Within GGA-PBE, the (001) surface plane of orthorhombic nickel monosilicide (Pnma) (8.5 Å thin film) is found to have a mean distance to the nearest neighbour of 2.284 Å, a distance between the film's outermost nuclei of 7.205 Å and a shortest distance between two atoms of 2.264 Å. The (11$\bar{2}$0) surface plane of ordered In$_{0.5}$Al$_{0.5}$Sb (R3m) (4.5 Å thin film) was studied in PBE+D3 (remark: doubtful: it includes the strain energy of another functional's geometry), where its surface energy equals 0.48 J/m2.